Calculated properties

Q: What does DFT (PBEsol) give for α-Ta3Ge (at the r2SCAN equilibrium geometry)?
A: The specific Sharvin conductance, (001) plane is 0.183 ×10¹⁵ S/m², the specific Sharvin conductance, (100) plane is 0.230 ×10¹⁵ S/m², the specific Sharvin conductance, (110) plane is 0.229 ×10¹⁵ S/m², the specific Sharvin conductance, (101) plane is 0.198 ×10¹⁵ S/m² and the specific Sharvin conductance, (111) plane is 0.205 ×10¹⁵ S/m².